Calculated properties

Calculations on In on P's site in zinc-blende InP (F-43m) (charge +2, spin 1, about C3v symmetry, nucleus: In with 4 P at 2.55 to 2.59 Å, 6.3 Å from the atom with the most spin, mean of 3 alike) with HSE06 (remark: the ground state is unsure; the isotropic part lacks core polarization) yield a principal ¹¹⁵In hyperfine coupling constant of smallest magnitude of 15.7 MHz, an A(¹¹⁵In) principal value (second largest in magnitude) of 16.2 MHz and a ¹¹⁵In hyperfine A-tensor eigenvalue with the largest absolute value of 25.1 MHz. With HSE06, we obtain for an Ir_In center in bixbyite In₂O₃ (charge +3, spin 3/2, on the In site with 6 O at a mean 2.18 Å, about S6 symmetry, nucleus: In with 6 O at 2.09 to 2.38 Å, 3.4 Å from the atom with the most spin, mean of 6 alike) (remark: the isotropic part lacks core polarization) a principal ¹¹⁵In hyperfine coupling constant of smallest magnitude of 2.75 MHz, an A(¹¹⁵In) principal value (second largest in magnitude) of -4.99 MHz and a ¹¹⁵In hyperfine A-tensor eigenvalue with the largest absolute value of -6.43 MHz. Calculations on In on Zr's site in monoclinic ZrO2 (P21/c) (charge 0, spin 1/2, about C1 symmetry, nucleus: In with 6 O at 2.10 to 2.36 Å, part of the defect, 2.5 Å from the atom with the most spin) with HSE06 (remark: a lower, rearranged state exists; the isotropic part lacks core polarization) yield a principal ¹¹⁵In hyperfine coupling constant of smallest magnitude of -123 MHz, an A(¹¹⁵In) principal value (second largest in magnitude) of -130 MHz and a ¹¹⁵In hyperfine A-tensor eigenvalue with the largest absolute value of -131 MHz. Calculations on Zn_Ga-Li_Zn in InGaZnO₄ (P2/m) (Ga and Zn ordered in rows, charge -1, spin 1/2, about C1 symmetry, nucleus: In with 6 O at 2.14 to 2.25 Å, 3.11 Å from the atom with the most spin) with HSE06 (remark: the isotropic part lacks core polarization) yield a principal ¹¹⁵In hyperfine coupling constant of smallest magnitude of -20.6 MHz, an A(¹¹⁵In) principal value (second largest in magnitude) of -20.7 MHz and a ¹¹⁵In hyperfine A-tensor eigenvalue with the largest absolute value of -21.9 MHz.